Simulation summary

According to r2SCAN meta-GGA, an O atom (neighbours In at 2.07 Å (which has 5 O), In at 2.12 Å (6 O), In at 2.13 Å (6 O); 2.69 Å from the defect) at interstitial H (charge -1; as H on metal; nearest metals In at 1.8 Å, Ga at 2.3 Å, In at 2.9 Å, In at 2.9 Å and In at 3.7 Å) in amorphous phase of In-Ga-Zn-O with 10:1:1 cation stoichiometry (remark: such values missed their lab check; a learned potential made the glass; usually not the lowest form at this charge; the sign means little, as η is near 1) has an oxygen-17 quadrupolar coupling C_Q of -3.54 MHz and an EFG asymmetry parameter η of 0.99. According to r2SCAN meta-GGA, an O atom (bonded to 2 In and 1 Ga; 2.65 Å from the defect) at an O vacancy holding two H (charge +2; as one H on metal and a hydroxyl; the missing O was bonded to 1 In and 2 Ga; nearest metals Ga at 1.9 Å, In at 2.2 Å, Ga at 2.5 Å, Ga at 2.8 Å and Ga at 3.6 Å) in amorphous In-Ga oxide (In:Ga = 1:2) (remark: such values missed their lab check; a learned potential made the glass) has an oxygen-17 quadrupolar coupling C_Q of 4.70 MHz and an EFG asymmetry parameter η of 0.41. According to HSE06 hybrid DFT, Al on Ga's site next to Be on Ga's site in beta-Ga2O3 (space group C2/m) (charge +1, spin 1, on the Ga site with 4 O at a mean 1.84 Å and the Ga site with 6 O at a mean 2.00 Å, about C1 symmetry, nucleus: Ga with 6 O at 1.92 to 2.16 Å, 2.16 Å from the atom with the most spin) has a ⁶⁹Ga quadrupole coupling constant of 26.5 MHz, an EFG asymmetry parameter η of 0.25, a Voronoi spin population of the atom of -0.007 electrons, a N_s↑ − N_s↓ in the atom's PAW sphere of -0.002 electrons, a spin-up minus spin-down p occupation in the atom's PAW sphere of -0.005 electrons and an integrated d spin density inside the atomic PAW sphere of -0.001 electrons. At the rev-vdW-DF2 level, the reaction CoCp2* + H* → Co(Cp)* + CpH* on Co(0001) (remark: this method missed its lab check; the path may rise further; a lower path, on which other bonds change too, may exist; an H atom lies under the surface at this top, so a lower path may exist; only an estimate, as no saddle converged) shows an activation energy relative to the separately adsorbed reactants of 1.38 eV. According to PW6B95-D3(BJ)//ωB97X-D3(BJ), the gas-phase ligand-exchange reaction SiCl2(CH2CH3)2 + Zn(C2H5)2 → SiCl(CH2CH3)3 + Zn(C2H5)Cl (remark: not checked against measurements) has a molar reaction enthalpy Δ_rH at T = 298 K of -68.0 kJ mol⁻¹. According to LAK on r²SCAN geometries, a Ga atom (bonded to 4 O; 3.83 Å from the defect) at an O vacancy with one H 2.2 Å away (charge -1; as H on metal; the missing O was bonded to 2 Ga and 2 Zn; the metals nearest to the vacant site are Ga at 1.4 Å, Ga at 1.6 Å, Zn at 2.1 Å, Zn at 2.6 Å and Zn at 2.7 Å) in amorphous Ga-Zn oxide (Ga:Zn = 1:1) (remark: such values missed their lab check; a learned potential made the glass; metals trap two of the electrons) has a ⁷¹Ga quadrupole coupling C_Q (eQV_zz/h) of 23.8 MHz. According to PBEsol on HSE06 geometries, H(i)-H(i) in alpha-quartz GeO2 (charge +1, spin 1/2, about C1 symmetry, nucleus: O with 1 H at 0.98 Å and 2 Ge at 1.85 to 1.99 Å, 1.99 Å from the atom with the most spin) (remark: this charge is never the stable one) has an isotropic hyperfine parameter a for ¹⁷O of -49.7 MHz, an A_dip(¹⁷O) (A∥ = A_iso + 2A_dip) of -4.07 MHz, a ¹⁷O quadrupolar coupling constant C_Q of 8.22 MHz and a Voronoi spin population of the atom of 0.028 electrons. According to ωB97M-V without VV10//ωB97X-D3(BJ), gaseous BMe2(tBu) (name: (tert-butyl)dimethylborane) has a molecular dipole moment of 0.13 D. According to RPBE ΔSCF on r²SCAN+rVV10 geometries, a C atom (bonded to O and Ni, and to Si of the surface) of intact adsorbed Ni(CO)4 on pristine NiSi(010) in the Pnma setting with b as the smallest lattice parameter (coverage 0.89 per nm²) (remark: not checked against measurements; the thin slab distorts; the surface is metastable, as it has a lower form; partly dissociated, with a bond stretched by over 18%; at best metastable, as a reacted form is lower) has a C 1s BE shift (adsorbate-free surface WF added, ref. C bound to O and Ni in Ni(CO)4 gas) of -3.66 eV. According to r²SCAN+rVV10//rev-vdW-DF2, SiCl2/MoSi2(110) (tetragonal phase, Mo/Si-terminated) (remark: the same calculation in rev-vdW-DF2 missed its lab check on binding energies) has a harmonic Gibbs free energy of adsorption at 10 Pa and 200 °C of -1.59 eV, a harmonic Gibbs free energy of adsorption at 10 Pa and 300 °C of -1.33 eV and a harmonic Gibbs free energy of adsorption at 10 Pa and 400 °C of -1.08 eV. According to r²SCAN ΔSCF on r²SCAN+rVV10 geometries, a C atom (bonded to H, N and C; one of 2 alike) of intact adsorbed pyridine on bare amorphous Al2O3 (coverage 0.90 per nm²) (remark: not checked against measurements; one small patch, and a learned potential made the glass; a bond of the surface opens) has a CLS of C 1s relative to C bonded to H, N and C in gaseous pyridine (C5H5N) of 1.39 eV, an initial-state part of the C 1s shift (relative to C bonded to H, N and C in gaseous pyridine) of 2.41 eV and a final-state (screening) part of the C 1s shift (relative to C bonded to H, N and C in gaseous pyridine) of -1.02 eV. At the PBEsol ΔSCF on r²SCAN+rVV10 geometries level, a surface Cu atom (bonded to H and 9 Cu; level with the adsorbate-free surface's top heavy atom; one of 3 alike) beside the adsorbed product of the step NH3 → NH2* + H* (NH3 dissociates at a bond to H) on adsorbate-free Cu(111) (coverage 1.14 per nm²) (remark: the product may have lower forms) shows a Cu 2p3/2 core-level binding energy relative to E_F (calibrated against one experimental peak) of 932.72 eV and a ΔE_B(Cu 2p3/2) relative to the substrate line of -0.10 eV. According to LAK ΔSCF on r²SCAN geometries, an In atom (neighbours O at 2.06, 2.12, 2.16, 2.29 and 2.38 Å; H at 1.87 Å; nearest metal In at 3.23 Å; 1.87 Å from the defect) at an O vacancy holding one H (charge +1; as H on metal; the missing O was bonded to 4 In; nearest metals In at 1.9 Å, In at 2.1 Å, In at 2.4 Å, In at 2.6 Å and In at 3.3 Å) in amorphous InZnO_x (In/Zn = 2/1) (remark: not checked against measurements; a learned potential made the glass; without the cell's charged background, about 0.2 eV higher per unit of positive charge) has an In 3d binding energy relative to the average for indium in the defect-free film of -0.42 eV. At the r²SCAN on HSE06 geometries level, B(Si)-B(Si) in hafnon (HfSiO4) (charge -1, spin 1/2, about C1 symmetry, nucleus: B with 4 O at 1.44 to 1.63 Å, part of the defect, 1.63 Å from the atom with the most spin) (remark: this charge is never the stable one; in a test radical the isotropic part was over 25% off the all-electron value) shows a ¹¹B Fermi contact term A_iso of -15.1 MHz and a dipolar hyperfine coupling T of ¹¹B (A∥ = a_iso + 2T) of 2.10 MHz. At the TASK level, an O vacancy with 2 H atoms added near the interface between Al2O3 and GaN(0001) (4.8 Å into the amorphous Al2O3 from interface 1, the Ga face, (0001), of GaN against Al2O3) (remark: one site in one model; a metastable level in HSE06; the passivant doesn't stay bonded at the defect; a nearby site is lower; a lower state of another sort isn't counted; the same calculation in HSE06 missed its lab check) shows an E(+4/+3) − E_V, with E_V of GaN of 1.87 eV. According to r²SCAN ΔSCF, Li(Mg)-Ti(Mg) in Mg1 O1 (charge +1, atom: Li with 6 O at 2.06 to 2.25 Å, part of the defect) (remark: such values missed their lab check, which had only other elements) has a Li 1s core-level shift with respect to Li_Mg in the -1 charge state of 0.85 eV, an initial-state component of the Li 1s XPS chemical shift, referenced to lithium substituting for magnesium in the -1 charge state of 0.87 eV and a final-state relaxation contribution to the Li 1s BE shift (reference: Li on the Mg sublattice at charge -1) of -0.02 eV.